- substitutional Ta at the W site 1.2 Å below the Si-terminated (112) surface of tetragonal WSi2: rev-vdW-DF2 shortest Ta–W distance 3.24 Å